Calculated properties

orthorhombic ThTe2S [No. 63] by r²SCAN+rVV10 → intermediate principal plasma energy normalized to the largest 1, α_sol (flat surface) 44 %, daylight transmittance at a film thickness of 10 nm 53 %, plasmonic FOM (−Re ε/Im ε) at 633 nm 0.14, reflectance R at λ = 633 nm 50 %, reflectance contrast between polarisations at 633 nm 32 points